1. NiTiF6 (space group Fm-3m): PET-OMat-S (machine-learned potential) lowest optical phonon at the zone centre (negative if imaginary) -37.03 cm⁻¹